Simulation summary

Within mBEEF, neutral Liᵢ in Al₄As₃Sb in P3m1, No. 156 (64-atom host supercell, chemical potentials taken from the elemental phases) (remark: doubtful: it includes the strain energy of another functional's geometry) is found to have a formation enthalpy of 0.76 eV. A neutral N interstitial in Sr2TiTaO6 in Fm-3m (30-atom cell, from the pure elements) was studied in BEEF-vdW (remark: doubtful: it includes the strain energy of another functional's geometry), where its formation enthalpy equals 7.64 eV. Neutral V_Au in Ag₃Au in C2/m, No. 12 (Ag-rich case, periodic cell with 36 atoms) was studied in MACE-MPA-0 (machine-learned potential), where its formation enthalpy equals 0.73 eV. Neutral Mo_Ta (next to 1 Mo, 2 Ta and 5 W) in MoW₄Ta₂ in Cm, No. 8 (28-atom host supercell, chemical potentials taken from the elemental phases) was studied in r2SCAN+SOC (remark: doubtful: it includes the strain energy of another functional's geometry), where its formation enthalpy equals 0.07 eV. Neutral Hᵢ in In₆Ag₃Sr₂ in P31m, No. 157 (33-atom host supercell, chemical potentials taken from the elemental phases) was studied in HSE06 (remark: doubtful: it includes the strain energy of another functional's geometry), where its formation enthalpy equals 0.41 eV. Neutral V_In in InPt₄P in P4/mmm, No. 123 (24-atom host supercell, chemical potentials taken from the elemental phases) was studied in PBEsol, where its formation enthalpy equals 3.78 eV. Neutral Cuᵢ in Bi₂Sb₄SeTe₈ in P3m1, No. 156 (45-atom host supercell, chemical potentials taken from the elemental phases) was studied in r2SCAN+D3(BJ), where its formation enthalpy equals 1.02 eV. Within PBEsol, neutral V_Sc (4-fold site) in Sc₄YMgSe₈ in R3m, No. 160 (28-atom host supercell, chemical potentials taken from the elemental phases) is found to have a formation enthalpy of 2.77 eV. Within GAM, a neutral P vacancy in ScCu4P2 in P42/mnm (28-atom cell, from the pure elements) (remark: doubtful: it includes the strain energy of another functional's geometry) is found to have a formation enthalpy of 1.81 eV. Neutral Cr_Zr (site 1 of 4) in CrZr₇N₈ in R-3m, No. 166 (48-atom host supercell, chemical potentials taken from the elemental phases) was studied in r²SCAN, where its formation enthalpy equals 2.89 eV. Within r²SCAN, neutral V_Cl (site 1 of 3) in ZnTlCl₃ in Cc, No. 9 (30-atom host supercell, chemical potentials taken from the elemental phases) is found to have a formation enthalpy of 3.56 eV. A neutral H interstitial in MnCr2Se4 in P-1 (28-atom cell, from the pure elements) was studied in PET-OMat-S (machine-learned potential) (remark: doubtful), where its formation enthalpy equals 1.28 eV. Within PET-OMat-S (machine-learned potential), neutral Pt_La in Ga₃ZnPt₄La₂ in P-4m2, No. 115 (30-atom host supercell, chemical potentials taken from the elemental phases) is found to have a formation enthalpy of 3.10 eV. Neutral W_Mo in Mo₂WSn₂S₁₀ in P1, No. 1 (30-atom host supercell, chemical potentials taken from the elemental phases) was studied in r2SCAN+rVV10, where its formation enthalpy equals 0.22 eV. A neutral F vacancy (next to 2 Cu) in CuHgF5 in P-1 (28-atom cell, from the pure elements) was studied in r²SCAN (remark: doubtful: it includes the strain energy of another functional's geometry), where its formation enthalpy equals 2.16 eV. Neutral Ge_Si (site 3 of 5) in W₂VGeSi₅ in I4mm, No. 107 (36-atom host supercell, chemical potentials taken from the elemental phases) was studied in HSE06 (remark: doubtful: it includes the strain energy of another functional's geometry), where its formation enthalpy equals 0.76 eV. Within PBEsol, neutral V_Ge (site 2 of 4) in Mn₂Y₃Ge₇ in P2/m, No. 10 (24-atom host supercell, chemical potentials taken from the elemental phases) (remark: doubtful) is found to have a formation enthalpy of 2.56 eV. Neutral V_Mg in Cd₃MgSe₄ in P3m1, No. 156 (32-atom host supercell, chemical potentials taken from the elemental phases) was studied in LDA (remark: doubtful: it includes the strain energy of another functional's geometry), where its formation enthalpy equals 5.13 eV. Within vdW-DF-cx, a neutral H interstitial in PbBPO5 in P3121 (24-atom cell, from the pure elements) (remark: doubtful: it includes the strain energy of another functional's geometry) is found to have a formation enthalpy of 2.74 eV. A neutral Ag vacancy in CaYAgS3 in P21/m (24-atom cell, from the pure elements) was studied in mBEEF (remark: doubtful: it includes the strain energy of another functional's geometry), where its formation enthalpy equals 0.61 eV. Within r²SCAN, neutral V_O (next to 1 Mg, 2 Rh and 1 Zn) in Zn₂Rh₃MgO₈ in R-3m, No. 166 (28-atom host supercell, chemical potentials taken from the elemental phases) is found to have a formation enthalpy of 3.90 eV. Within r²SCAN, neutral V_Cu (site 4 of 7) in Cu₁₃Pd₂ in P-1, No. 2 (Cu-rich case, periodic cell with 30 atoms) is found to have a formation enthalpy of 1.16 eV. Neutral Ga_Sb (next to 1 Al and 3 Ga) in Al₂Ga₄P₃Sb₃ in Pm, No. 6 (24-atom host supercell, chemical potentials taken from the elemental phases) was studied in r2SCAN+SOC (remark: doubtful), where its formation enthalpy equals 0.98 eV. Neutral V_Ta in Ga₃Nb₄Ta in C2/c, No. 15 (32-atom host supercell, chemical potentials taken from the elemental phases) was studied in r²SCAN, where its formation enthalpy equals 2.48 eV.